Y2CuSe (space group Cmcm) by r²SCAN -> modulus of rigidity (G) 35.9 GPa, elastic modulus 93.3 GPa, Poisson's ratio ν 0.30, mass per unit volume 5.78 g/cm3, K 77.2 GPa, Ranganathan–Ostoja-Starzewski anisotropy index 1.2
C5H7BrO2Pd (space group P-1) by r2SCAN+rVV10 shifted to the HSE06 gap -> principal refractive index at 589 nm (39° from a) 1.74, 589 nm refractive index along an indicatrix axis inclined at 42° to b 1.93, n (λ = 589 nm, E at 23° to c) 2.02